(cyclopentadienyl)tris(dimethylamido)hafnium adsorbed on a full inhibitor layer of trimethoxy(phenyl)silane (bound by SiPh(OMe)3 + H* → SiC8H11O2* + CH4O; 2.5 per nm²) on amorphous HfO2 with 6.7 OH per nm² (1.19 nm² cell) was studied in r2SCAN+rVV10 (remark: not checked against measurements; one patch of a glass that a learned potential made), where its adsorption energy for molecular (undissociated) adsorption, negative if favourable equals -0.79 eV.
Within r2SCAN+rVV10, bis(acetylacetonato)dicarbonylruthenium adsorbed on a full inhibitor layer of aniline (bound by aniline → C6H6N* + ½ H2; 4.5 per nm²) on clean TiN(100) (in-plane cell area 1.78 nm²) (remark: not checked against measurements) is found to have an adsorption energy for molecular (undissociated) adsorption, negative if favourable of -0.63 eV.